formula  space group  method  result
Sr₄PdSn  C2/c, No. 15  DFT-r2SCAN  (ρλ)_max (worst transport axis) 51.8 ×10⁻¹⁶ Ω m²
MnIBr₂  Cm, No. 8  r2SCAN+U+rVV10  (ρλ)_max (worst transport axis) 181 ×10⁻¹⁶ Ω m²; current spin polarisation P 100 %
Fe4Ru8Ga3Ge  R-3m  DFT-r2SCAN  (ρλ)_max (worst transport axis) 33.9 ×10⁻¹⁶ Ω m²
Pd₃Pb₂As  Cmc2₁, No. 36  DFT-r2SCAN  (ρλ)_max (worst transport axis) 27.2 ×10⁻¹⁶ Ω m²
Am  P6₃/mmc, No. 194  DFT-r2SCAN  (ρλ)_max (worst transport axis) 25.2 ×10⁻¹⁶ Ω m²
Sc₄Ni₃Cu₂  C2/m, No. 12  DFT-r2SCAN  (ρλ)_max (worst transport axis) 17.5 ×10⁻¹⁶ Ω m²
Sb₂Se  C2/m, No. 12  r2SCAN+rVV10  (ρλ)_max (worst transport axis) 16.7 ×10⁻¹⁶ Ω m²
RhPdP  P4/nmm, No. 129  DFT-r2SCAN  (ρλ)_max (worst transport axis) 37.8 ×10⁻¹⁶ Ω m²
HfFeGe  Pnma, No. 62  DFT-r2SCAN  (ρλ)_max (worst transport axis) 50.3 ×10⁻¹⁶ Ω m²; current spin polarisation P -9 %
SrNi₂Si₂N  I4/mmm, No. 139  DFT-r2SCAN  (ρλ)_max (worst transport axis) 31.3 ×10⁻¹⁶ Ω m²
Sc₅CoIn₄  P4/mmm, No. 123  DFT-r2SCAN  (ρλ)_max (worst transport axis) 38.8 ×10⁻¹⁶ Ω m²; current spin polarisation P -41 %
Mg₂Al  P6̄2m, No. 189  DFT-r2SCAN  (ρλ)_max (worst transport axis) 12.8 ×10⁻¹⁶ Ω m²
La₅InTe₄  I4/m, No. 87  r2SCAN+rVV10  (ρλ)_max (worst transport axis) 33.9 ×10⁻¹⁶ Ω m²
Y₂Cd₃Pb₃  Pmmm, No. 47  DFT-r2SCAN  (ρλ)_max (worst transport axis) 15.4 ×10⁻¹⁶ Ω m²
V₃Mn₈Ga  P3m1, No. 156  DFT-r2SCAN  (ρλ)_max (worst transport axis) 51.5 ×10⁻¹⁶ Ω m²; current spin polarisation P 54 %
SrMg₉Cu₃  C2/m, No. 12  DFT-r2SCAN  (ρλ)_max (worst transport axis) 16.1 ×10⁻¹⁶ Ω m²
Y₆SnAs₃S₂  C2/m, No. 12  DFT-r2SCAN  (ρλ)_max (worst transport axis) 42.8 ×10⁻¹⁶ Ω m²
Y₈RhAu₂  C2/m, No. 12  DFT-r2SCAN  (ρλ)_max (worst transport axis) 42.2 ×10⁻¹⁶ Ω m²; current spin polarisation P 23 %
ordered Ba₀.₅Sr₀.₅PdGa  P3̄m1, No. 164  DFT-r2SCAN  (ρλ)_max (worst transport axis) 30.3 ×10⁻¹⁶ Ω m²
Hf₃NiCu₂  Cmmm, No. 65  DFT-r2SCAN  (ρλ)_max (worst transport axis) 10.9 ×10⁻¹⁶ Ω m²; current spin polarisation P -13 %
Pd₁₂Cu₃Al  P4/mmm, No. 123  DFT-r2SCAN  (ρλ)_max (worst transport axis) 8.24 ×10⁻¹⁶ Ω m²
W₅CrIr₆  Immm, No. 71  DFT-r2SCAN  (ρλ)_max (worst transport axis) 19.1 ×10⁻¹⁶ Ω m²
ordered Mg₀.₂Zn₀.₈Ag  P4/mmm, No. 123  DFT-r2SCAN  (ρλ)_max (worst transport axis) 11.6 ×10⁻¹⁶ Ω m²
Ba₂Au₃In₂  C2/m, No. 12  DFT-r2SCAN  (ρλ)_max (worst transport axis) 69.6 ×10⁻¹⁶ Ω m²
MgZr₂Ga₂  P4/mbm, No. 127  DFT-r2SCAN  (ρλ)_max (worst transport axis) 42.5 ×10⁻¹⁶ Ω m²
Y₃Sc₃RuBi₂  P6̄2m, No. 189  r2SCAN+rVV10  (ρλ)_max (worst transport axis) 35.9 ×10⁻¹⁶ Ω m²; current spin polarisation P 23 %
Ca2Cu3In  Fmmm  DFT-r2SCAN  (ρλ)_max (worst transport axis) 16.3 ×10⁻¹⁶ Ω m²
CaPdAs2  Cmcm  DFT-r2SCAN  (ρλ)_max (worst transport axis) 38.9 ×10⁻¹⁶ Ω m²
SrRuIrAs₂  I4̄m2, No. 119  DFT-r2SCAN  (ρλ)_max (worst transport axis) 32.5 ×10⁻¹⁶ Ω m²
CaLa₅Te₆  C2/m, No. 12  r2SCAN+rVV10  (ρλ)_max (worst transport axis) 24.8 ×10⁻¹⁶ Ω m²
SrRh₂  P6₃/mmc, No. 194  DFT-r2SCAN  (ρλ)_max (worst transport axis) 18.5 ×10⁻¹⁶ Ω m²
BaCa₂  C2/m, No. 12  DFT-r2SCAN  (ρλ)_max (worst transport axis) 92.1 ×10⁻¹⁶ Ω m²; current spin polarisation P 26 %